Simulation summary

compound	symmetry	method	result
Al3GaLi4O8	R-3m, no. 166	r²SCAN	hole mass (in the ab plane) 2.4 m_e; hole mass (along c) 2.6 m_e
hexagonal Na3Sb	P63/mmc	r2SCAN+rVV10	hole mass (in the ab plane) 1.1 m_e; hole mass (along c) 3.9 m_e
Ce2H2I3Cl	P3m1	r2SCAN+rVV10	hole mass (in the ab plane) 47 m_e
Rb2GeO3	P21/c, no. 14	r²SCAN	hole mass (at 11° from the normal to the ab plane) 35 m_e
SrMoO6Se	P-1, no. 2	r²SCAN	hole mass (at 11° from c) 8.2 m_e; hole mass (at 6° from [1−10]) 11 m_e; hole mass (at 27° from [110]) 23 m_e
CrAl2InSe6	C2/c, no. 15	r²SCAN	hole mass (at 5° from a) 0.81 m_e; hole mass (along b) 3.4 m_e; hole mass (at 5° from the normal to the ab plane) 4.7 m_e
Tb2GeTaN5	Cmc21, no. 36	r²SCAN	hole mass (along c) 0.62 m_e; hole mass (along a) 0.85 m_e; hole mass (along b) 1.7 m_e
Sn2CrBaCl8	P-1, no. 2	r2SCAN+U+rVV10	hole mass (at 12° from [110]) 22 m_e; hole mass (at 12° from [1−10]) 30 m_e